Crystal & Symmetry & Functional & Remark & ΔH$_{mix}$ relative to TiCo$_2$ (Fd$\bar{3}$m) and TiIr$_2$ (Fd$\bar{3}$m) [meV per atom] \\
\hline
Ir$_3$CoTi$_2$ & R$\bar{3}$m, rhombohedral & PBEsol & doubtful: the cell and its end members may not have kept one structure & -72.17 \\
IrCo$_3$Ti$_2$ & R$\bar{3}$m, rhombohedral & PBEsol & doubtful: the cell and its end members may not have kept one structure & -62.44 \\
IrCoTi & Imma, orthorhombic & PBEsol & doubtful: the cell and its end members may not have kept one structure & -89.97 \\